{"compound": "(111) face of TiN with a full O adlayer, one-third H-capped, occupying the positions of the missing next N layer", "system": "F atom (bonded to Mo, and to Ti of the surface; accepting an H bond from O; one of 3 alike) of intact adsorbed MoF6, coverage 1.08 per nm²", "method": "r2SCAN+rVV10", "remark": "an idealized termination; may be in another magnetic state; a bond of the surface opens", "internuclear distance of the fluorine-molybdenum bond [Å]": 2.12, "bond length between adsorbate F and surface Ti [Å]": 2.02, "H···A distance as acceptor A in O–H···A [Å]": 1.76, "vertical distance above the highest heavy atom of the adsorbate-free surface [Å]": 2.0}
{"compound": "uncovered (110) face of molybdenum", "system": "F atom (bonded to Mo; one of 2 alike) of intact adsorbed MoF6, coverage 0.89 per nm²", "method": "r2SCAN+rVV10", "remark": "at best metastable, as a reacted form is lower", "internuclear distance of the fluorine-molybdenum bond [Å]": 1.86, "vertical distance above the highest heavy atom of the adsorbate-free surface [Å]": 4.5}